DFT results

We ran DFT (r2SCAN) on BaAg2SnTeS2Se in P1 and found that its formation energy per atom is -0.8 eV atom⁻¹.

When the point defect Bi_Li in LiLa2FeO6 in R-3 (1 in 4) is calculated with r2SCAN+rVV10 (remark: not the ground state), the M_tot per cell is 16 μB and the maximum site-projected spin moment is 3.248 μB.

When the point defect Zr_Sc in a sheet of ScOBr (1 in 8) is calculated with DFT-PBEsol (remark: doubtful), the M_tot per cell is 0.333 μB and the maximum site-projected spin moment is 0.117 μB.

When the point defect Pd_Ag in ScAgZn2 in F-43m (1 in 8) is calculated with DFT (r2SCAN), the unit-cell parameter a is 6.413 Å, the ⟨d⟩ from the doped site to its 8 NNs is 2.738 Å and the relative change in volume per atom is -0.563 %.

When the point defect Sr_Ba in BaPtPdAl2 in Cmme (1 in 6) is calculated with HISS, the D(E) averaged from about 0.4 eV below to about 0.4 eV above EF is 0.458 states/eV per atom.

When a (11-20)-oriented surface of In2Ga2AsSb3 in P3m1 (8.8 Å film) is calculated with MACE-MPA-0 (machine-learned potential), the specific surface energy is 0.3 J/m2.

We ran DFT (r2SCAN) on Sc5Si3 in P63/mcm and found that its D(E) averaged from about 0.4 eV below to about 0.4 eV above EF is 0.598 states/eV per atom.

We ran HSE12s on HfSn2Se6 in P-31m and found that its calculated band-gap energy is 1.0 eV.

When the point defect Hf_Rh in Ti2Rh in I4/mmm (1 in 9) is calculated with optPBE-vdW, the D(E) averaged from about 0.4 eV below to about 0.4 eV above EF is 0.960 states/eV per atom.

We ran DFT (r2SCAN) on the point defect Lu_Sr (site 2 of 2) in pseudowollastonite-type SrSiO3 (1 in 6) and found that its unit-cell parameter a is 12.29 Å, its lattice parameter b is 7.025 Å, its cell parameter along the c axis is 10.83 Å, its ⟨d⟩ from the doped site to its 8 NNs is 2.446 Å and its relative change in volume per atom is -2.792 %.

When the point defect Os_Fe (site 1 of 3) in Fe4OF7 in Imm2 (1 in 12) is calculated with TM (remark: doubtful: it includes the strain energy of another functional's geometry), the substitution energy is 4.6 eV.

We ran DFT (r2SCAN) on Cd2Hg2Zn4Se7S in Pm (remark: doubtful: it includes the strain energy of another functional's geometry) and found that its mixing enthalpy with respect to R3m CdHgZn2S4 and R3m CdHgZn2Se4 is -4.758 meV/atom.

We ran SevenNet-0 (machine-learned potential) on the (010) surface of Ti2V3Si4 in P21/c (12.8 Å film) and found that its specific surface energy is 2.2 J/m2.

We ran hybrid DFT (HSE06) on the neutral point defect Ne_i in BaCrSeO6 in C2 (27-atom cell) and found that its calculated maximum gap around the Fermi energy is 2.588 eV, its calculated E_gap (HOMO-LUMO) is 2.588 eV, its M_tot per cell is 6 μB and its maximum site-projected spin moment is 2.028 μB.

When the neutral point defect Al_Zr (15-fold site) in Zr3AlS in Cmcm (30-atom cell) is calculated with DFT (r2SCAN), the max. displacement of host atoms is 0.185 Å.

When the neutral point defect V_Si (next to 2 Ir and 6 Ru) in Ru7IrSi8 in Fmmm (32-atom cell, from the pure elements) is calculated with DFT-PBEsol, the energy of formation is 0.3 eV.